- orthorhombic NbRuMo2 in Imm2: HSE06 hybrid DFT D(E) averaged from about 0.2 eV below to about 0.2 eV above EF 0.661 states/eV per atom, average vF 5.223 10⁵ m/s
- Cu2PbTe3 in Imm2: DFT (PBEsol) D(E) averaged from about 0.2 eV below to about 0.2 eV above EF 0.554 states/eV per atom, modulus of rigidity (Hill average) 13.23 GPa, aggregate Young's modulus Y (VRH) 36.48 GPa, Voigt-Reuss-Hill Poisson ratio ν_VRH 0.379, longitudinal wave speed cL in a polycrystal 3.144 km/s, transverse sound velocity vt of the polycrystalline aggregate 1.388 km/s
- Nb3W2Mo in P2/m, +2.25% uniaxial strain along [001]: r2SCAN meta-GGA D(E) averaged from about 0.2 eV below to about 0.2 eV above EF 0.632 states/eV per atom, elastic strain energy 5.068 meV/atom, uniaxial tensile stress (negative in compression) 3.945 GPa
- tetragonal YScCd in I4mm: DFT (PBEsol) D(E) averaged from about 0.2 eV below to about 0.2 eV above EF 1.713 states/eV per atom, average vF 1.824 10⁵ m/s, modulus of rigidity (Hill average) 18.89 GPa, aggregate Young's modulus Y (VRH) 50.90 GPa, elastic constant C11 73.86 GPa, elastic constant C12 35.48 GPa
- orthorhombic Mg2GaSi in Amm2, -2.25% strain applied along the [100] axis: r2SCAN+SOC D(E) averaged from about 0.2 eV below to about 0.2 eV above EF 0.165 states/eV per atom, average vF 9.957 10⁵ m/s, elastic strain energy 4.011 meV/atom, uniaxial tensile stress (negative in compression) -3.077 GPa
- Pt7Ni2 in P-31m, at 2.5 GPa: BEEF-vdW D(E) averaged from about 0.2 eV below to about 0.2 eV above EF 1.567 states/eV per atom, spin polarization P close to the Fermi level -47.07 %, maximum spin magnetic moment on a single atom 0.928 Bohr magnetons
- CaRhPtO6 in P312: PBEsol+SOC D(E) averaged from about 0.2 eV below to about 0.2 eV above EF 0.503 states/eV per atom, maximum spin magnetic moment on a single atom 0.908 Bohr magnetons, magnitude of the largest atomic orbital magnetic moment 0.082 Bohr magnetons
- CaPtAgGe2 in I-4m2: HSE06 hybrid DFT D(E) averaged from about 0.2 eV below to about 0.2 eV above EF 0.359 states/eV per atom, modulus of rigidity (Hill average) 30.33 GPa, aggregate Young's modulus Y (VRH) 82.04 GPa, elastic constant C11 139.6 GPa, elastic constant C12 47.23 GPa, elastic constant C13 81.17 GPa
- AgCu5 in P4/mmm, at 10 GPa: rev-vdW-DF2 D(E) averaged from about 0.2 eV below to about 0.2 eV above EF 0.290 states/eV per atom
- tetragonal Ti2PtAu in P4/mmm, in the Ti2PtPd lattice: r2SCAN meta-GGA D(E) averaged from about 0.2 eV below to about 0.2 eV above EF 0.781 states/eV per atom, average vF 4.388 10⁵ m/s, spin polarization P close to the Fermi level 16.89 %, maximum spin magnetic moment on a single atom 0.736 Bohr magnetons
- rhombohedral BaPdAlGa in R3m, in the BaPdZnGa lattice: DFT (PBEsol) D(E) averaged from about 0.2 eV below to about 0.2 eV above EF 0.721 states/eV per atom, average vF 3.706 10⁵ m/s, polarization-averaged intraband plasma energy 4.069 eV, ab-plane unscreened plasma frequency 4.489 eV, direction-averaged ρλ 16.18 10⁻¹⁶ Ω m², ρλ figure of merit for basal-plane transport 16.02 10⁻¹⁶ Ω m²
- trigonal MgPd3Au2 in P-3m1: DFT (PBEsol) D(E) averaged from about 0.2 eV below to about 0.2 eV above EF 0.228 states/eV per atom, modulus of rigidity (Hill average) 34.58 GPa, aggregate Young's modulus Y (VRH) 96.77 GPa, elastic constant C11 254.7 GPa, elastic constant C12 129.2 GPa, elastic constant C13 89.68 GPa